Formula; Symmetry; Functional; Formation energy [eV per atom]
NaB; P63/mmc; r2SCAN; 0.04